DFT results

formula & case & method & remark & segregation energy from a substitutional site in bulk Ir (negative if bound) [eV] \\
\hline
Mn at the Σ5 symmetric tilt grain boundary on the (210) plane with [001] tilt axis in fcc Ir & substituting for Ir 2.8 Å from the boundary plane, one solute atom per 0.83 nm² & r2SCAN & this method missed its lab check & -0.09 \\